cubic Zr4RuOs3Fe4Sn4 (P-43m, cubic) by AM05 (remark: doubtful: it includes the strain energy of another functional's geometry) => ΔE_mix vs. P-43m ZrRuFeSn and P-43m ZrOsFeSn -0.684 meV per atom